First-principles data

We ran HSE06 hybrid DFT on substitutional silicon on the inner nitrogen sublattice of a free-standing WSi₂N₄ monolayer (remark: the same atoms are lower as another defect; such sites, shapes and spins missed their lab check) and found that its total spin magnetization for charge state 0 is 1 μB and its total spin magnetization for charge state -1 is 0.0 μB.

We ran HSE06 hybrid DFT on V_O with 2 added H near the a-Al₂O₃/a-InGa₃Zn₂O₈ interface (z = 0.7 Å into amorphous Al₂O₃, with z = 0 at interface 1) (remark: one site in one model) and found that its total spin magnetic moment (q = 0) is 0.00 μB.